First-principles data

Calculations on tetragonal (P42/nmc) Hf0.5Zr0.5O2 with Zn on 3.12% of the cation sites and compensating vacancies on 1.56% of the O sites (clamped to the polar phase's (001) plane at +2% biaxial strain, in its own lowest orientation, one quasi-random Zr16Hf15ZnO63 cell) with DFT (LDA) (remark: the same calculation in r2SCAN+rVV10 missed its lab check; the tetragonal cell is distorted, and is tetragonal only on average; linear only in small fields; functionals disagree widely) yield an average low-frequency dielectric constant at constant strain of 45.7, a static ε_zz at fixed strain, z along the film normal and the fourfold axis normal to z of 51.1, a minimum principal value of the static relative permittivity tensor at fixed strain of 20.0, an intermediate principal static dielectric constant at constant strain of 49.2 and a largest principal static relative permittivity ε^S of 68.0. With transition-state theory on HSE06-D3(BJ)//r²SCAN+rVV10, we obtain for the reaction HfCp2Me2 → Hf(C5H5)2Me* + Me* (HfCp2Me2 = bis(cyclopentadienyl)dimethylhafnium) on amorphous TiO2 with 4.1 OH/nm² (1.46 nm² surface unit cell, gas-phase pressure of 10 Pa) (remark: r2SCAN+rVV10 missed its lab check on sticking probabilities; a lower path may exist; one patch of a glass that a learned potential made; with estimated vibrations) a log10 of the surface reaction rate constant relative to the adsorbed state, k in s⁻¹, T = 250 °C of 4.1. Calculations on Mo(110) with adsorbed AlCl3 with r²SCAN+rVV10//rev-vdW-DF2 (remark: the same calculation in rev-vdW-DF2 missed its lab check; some starts fell apart, so it may be short-lived) yield an adsorption energy (negative values indicate binding) of -2.73 eV and a formation energy w.r.t. Al(s) + HCl(g) + H2(g) of -5.86 eV. Calculations on polar orthorhombic (Pca21) Hf0.5Zr0.5O2 with In on 18.8% of the cation sites and compensating vacancies on 4.69% of the O sites (stress-free, one quasi-random Hf13Zr13In6O61 cell, uniform polarization reversal through the tetragonal structure) with HSE06 on r²SCAN+rVV10 geometries (remark: not checked against measurements; the polar phase is strongly distorted; a more distorted form of the stress-free polar phase is lower; the tetragonal structure is distorted; the reversed state isn't stable) yield an activation energy to reach the tetragonal phase of 23.5 meV per formula unit. Calculations on a C atom (in C6H14NSi; bonded to H, N and 2 C; one of 2 alike) of reacted SiH3(NiPr2) (split into C6H14NSi (on O and Ru) and 3 × H (on Ru)) on Ru(0001), with a quarter layer of O in hcp hollows (2×2) (coverage 0.99 per nm²) with r²SCAN on r²SCAN+rVV10 geometries (remark: other products may be lower) yield a ground-state QTAIM charge of C of 0.41 e and a full span of initial-state C 1s XPS shifts within the set of like atoms (highest − lowest) of 0.23 eV. Calculations on the reaction O-H* + MoCl5 → O-MoCl4* + HCl at a full inhibitor layer of butanoic acid (bound by nPrCOOH + OH* → C4H7O2* + H2O; 4.5 per nm²), less one molecule per cell, on amorphous Al2O3 with 7.2 OH per nm² (1.11 nm² cell) with r²SCAN+rVV10 (remark: an unconfirmed saddle; one patch of a glass that a learned potential made; the reference layer relaxed to a lower form; the slab has a lower form) yield a r‡(H–Cl) for the reacting atoms of 1.54 Å, a r‡(Mo–O) for the reacting atoms of 1.82 Å, a r‡(O–H) for the reacting atoms of 1.25 Å and a r‡(Mo–Cl) for the reacting atoms of 2.64 Å. Calculations on the reaction O-WF5* + ZnEt2 → O-WEtF4* + ZnEtF (ligand swap with a co-reactant; following O-H* + WF6 → O-WF5* + HF; the grafted W is bonded to one O of the surface) on silanol-terminated SiO2(101) in the α-cristobalite structure, α_OH = 4.9 OH/nm² (single silanols only) (periodic surface cell, 1.63 nm²) with HSE06-D3(BJ)//r²SCAN+rVV10 with a ωB97M-V cluster correction (remark: not checked against measurements; a higher saddle may lie on the way) yield a barrier height referenced to the adsorbed state of 0.66 eV, a transition-state energy relative to the separated reactants of -0.08 eV, an energy barrier of the reverse surface reaction, from adsorbed products of 1.27 eV and an overall energy barrier including desorption (largest rise from any state to a later one) of 1.70 eV. With HSE06 (partly with r²SCAN force constants) + T-matrix, we obtain for La on Al's site in wurtzite AlN [P63mc] (neutral) (remark: not checked against measurements; from a small supercell, whose images affect the defect strongly) a frequency of resonant phonon scattering of 2.7 THz.